With r2SCAN+rVV10, we obtain for w-AlN with 6.25% Zr and 2.08% compensating vacancies on the cation sublattice ((0001) film at +1% biaxial strain, one quasi-random Al44Zr3N48 cell, single domain) (remark: not checked against measurements) a piezoelectric constant e33 of 2.25 C/m², a piezoelectric constant e31 of -0.56 C/m², a piezoelectric constant e15 of -0.22 C/m² and an e31,f of -1.41 C/m².

With r2SCAN, we obtain for polar orthorhombic (Pca21) Hf₀.₅Zr₀.₅O₂ with Ca on 3.12% of the cation sites and compensating vacancies on 1.56% of the O sites (stress-free, one quasi-random Zr16Hf15CaO63 cell, single domain, axis 1 the long one and 3 along the polarization as counted from fluorite) (remark: not checked against measurements) a piezoelectric constant e33 of -1.21 C/m², a piezoelectric constant e31 of -1.55 C/m², a piezoelectric constant e32 of -1.60 C/m², a piezoelectric constant e15 of -0.25 C/m² and a piezoelectric constant e24 of 0.64 C/m².

With HSE06, we obtain for polar orthorhombic (Pca21) ZrO2 with Ga on 6.25% of the cation sites and Ta on 6.25% of the cation sites (stress-free, one quasi-random Zr28Ga2Ta2O64 cell, single domain, axis 1 the long one and 3 along the polarization as counted from fluorite) (remark: not checked against measurements) a piezoelectric constant e33 of -1.78 C/m², a piezoelectric constant e31 of -3.01 C/m², a piezoelectric constant e32 of -2.17 C/m², a piezoelectric constant e15 of -0.51 C/m² and a piezoelectric constant e24 of 0.75 C/m².

With HSE06, we obtain for w-ZnO with 2.08% Ti and 2.08% compensating vacancies on the cation sublattice (stress-free, one quasi-random Zn46TiO48 cell, single domain) (remark: not checked against measurements) a piezoelectric constant e33 of 1.14 C/m², a piezoelectric constant e31 of -0.56 C/m², a piezoelectric constant e15 of -0.41 C/m² and an e31,f of -1.10 C/m².

Calculations on wurtzite GaN with Sc on 8.33% of the cation sites ((0001) film at -1% biaxial strain, one quasi-random Ga44Sc4N48 cell, single domain) with LDA (remark: not checked against measurements) yield a piezoelectric constant e33 of 0.85 C/m², a piezoelectric constant e31 of -0.57 C/m², a piezoelectric constant e15 of -0.37 C/m² and an e31,f of -0.83 C/m².

Calculations on polar orthorhombic (Pca21) HfO2 with Mg on 3.12% of the cation sites and compensating vacancies on 1.56% of the O sites ((111) film at -2% biaxial strain, one quasi-random Hf31MgO63 cell, single domain, axis 1 the long one and 3 along the polarization as counted from fluorite) with PBEsol (remark: not checked against measurements) yield a piezoelectric constant e33 of -1.54 C/m², a piezoelectric constant e31 of -1.08 C/m², a piezoelectric constant e32 of -1.41 C/m², a piezoelectric constant e15 of -0.15 C/m² and a piezoelectric constant e24 of 0.69 C/m².

With r2SCAN+rVV10, we obtain for wurtzite AlN alloyed with Lu at 33.3% of the cation sites ((0001) film at -2% biaxial strain, one quasi-random Al32Lu16N48 cell, single domain) (remark: not checked against measurements) a piezoelectric constant e33 of 1.59 C/m², a piezoelectric constant e31 of -0.74 C/m², a piezoelectric constant e15 of -0.48 C/m² and an e31,f of -1.53 C/m².

Calculations on ZrO₂ (polar orthorhombic, Pca2_1) with Ge on 6.25% of cation sites, dopants filling adjacent cation planes in turn, the planes perpendicular to the orthorhombic c axis of the polar phase (stress-free, Zr30Ge2O64 cell, single domain, axis 1 the long one and 3 along the polarization as counted from fluorite) with PBEsol (remark: not checked against measurements) yield a piezoelectric constant e33 of -1.64 C/m², a piezoelectric constant e31 of -2.07 C/m², a piezoelectric constant e32 of -2.16 C/m², a piezoelectric constant e15 of -0.52 C/m² and a piezoelectric constant e24 of 0.98 C/m².

With PBEsol, we obtain for wurtzite AlN with substitutional Ca on 18.8% of cations, charge-compensated by N vacancies on 6.25% of the N sublattice (stress-free, one quasi-random Al39Ca9N45 cell, single domain) (remark: not checked against measurements) a piezoelectric constant e33 of 1.32 C/m², a piezoelectric constant e31 of -0.50 C/m², a piezoelectric constant e15 of -0.32 C/m² and an e31,f of -1.12 C/m².

With r2SCAN+rVV10, we obtain for wurtzite Zn0.67Mg0.33O with La on 8.33% of the cation sites and compensating vacancies on 4.17% of the cation sites (stress-free, one quasi-random Zn26Mg16La4O48 cell, single domain) (remark: not checked against measurements) a piezoelectric constant e33 of 1.50 C/m², a piezoelectric constant e31 of -0.67 C/m², a piezoelectric constant e15 of -0.87 C/m² and an e31,f of -1.51 C/m².

With r2SCAN, we obtain for polar orthorhombic (Pca21) HfO₂ with Bi on 6.25% of the cation sites and compensating vacancies on 1.56% of the O sites (stress-free, one quasi-random Hf30Bi2O63 cell, single domain, axis 1 the long one and 3 along the polarization as counted from fluorite) (remark: not checked against measurements) a piezoelectric constant e33 of -1.24 C/m², a piezoelectric constant e31 of -2.03 C/m², a piezoelectric constant e32 of -1.54 C/m², a piezoelectric constant e15 of -0.38 C/m² and a piezoelectric constant e24 of 0.56 C/m².

With LDA, we obtain for wurtzite AlN with Gd on 33.3% of the cation sites ((0001) film at -3% biaxial strain, one quasi-random Al32Gd16N48 cell, single domain) (remark: not checked against measurements) a piezoelectric constant e33 of 1.13 C/m², a piezoelectric constant e31 of -0.91 C/m², a piezoelectric constant e15 of -0.84 C/m² and an e31,f of -1.44 C/m².

Calculations on wurtzite AlN with Gd on 8.33% of the cation sites ((0001) film at 0% biaxial strain, one quasi-random Al44Gd4N48 cell, single domain) with LDA (remark: not checked against measurements) yield a piezoelectric constant e33 of 1.77 C/m², a piezoelectric constant e31 of -0.70 C/m², a piezoelectric constant e15 of -0.39 C/m² and an e31,f of -1.36 C/m².

With PBEsol, we obtain for ZrO₂ (polar orthorhombic, No. 29) doped with Mg and Mo on 3.12% and 3.12% of the cation sites respectively (stress-free, one quasi-random Zr30MgMoO64 cell, single domain, axis 1 the long one and 3 along the polarization as counted from fluorite) (remark: not checked against measurements) a piezoelectric constant e33 of -1.74 C/m², a piezoelectric constant e31 of -2.21 C/m², a piezoelectric constant e32 of -2.01 C/m², a piezoelectric constant e15 of -0.33 C/m² and a piezoelectric constant e24 of 0.79 C/m².

With r2SCAN+rVV10, we obtain for wurtzite AlN alloyed with Sc at 50% of the cation sites ((0001) film at +1% biaxial strain, one quasi-random Al24Sc24N48 cell, single domain) (remark: not checked against measurements) a piezoelectric constant e33 of 4.46 C/m², a piezoelectric constant e31 of -0.97 C/m², a piezoelectric constant e15 of -0.07 C/m² and an e31,f of -6.23 C/m².

With r2SCAN+rVV10, we obtain for Sn-doped polar orthorhombic Hf₀.₅Zr₀.₅O₂ (Pca2₁) with Sn on 6.25% of cation sites ((001) film at +2% biaxial strain, one quasi-random Hf15Zr15Sn2O64 cell, single domain, axis 1 the long one and 3 along the polarization as counted from fluorite) (remark: not checked against measurements) a piezoelectric constant e33 of -2.41 C/m², a piezoelectric constant e31 of -3.59 C/m², a piezoelectric constant e32 of -2.18 C/m², a piezoelectric constant e15 of -0.62 C/m² and a piezoelectric constant e24 of 0.44 C/m².